2H-CuGaO2 (P63/mmc) (+0.5% biaxial strain in the (11-20) plane) was studied in LDA, where its out-of-plane strain ε⊥ for the (11-20) orientation equals -0.408 %.